An O atom (bonded to 2 In, 1 Ga and 1 Zn; 2.86 Å from the defect) at an O vacancy (charge +2; the missing O was bonded to 2 In and 2 Zn; nearest metals Zn at 2.0 Å, In at 2.2 Å, In at 2.5 Å, Zn at 2.6 Å and Ga at 3.1 Å) in amorphous-phase InGaZnO4 was studied in r2SCAN meta-GGA (remark: such values missed their lab check; a learned potential made the glass; includes a lasting rearrangement of the glass), where its C_Q(¹⁷O) equals -1.34 MHz and its quadrupole asymmetry parameter η equals 0.76.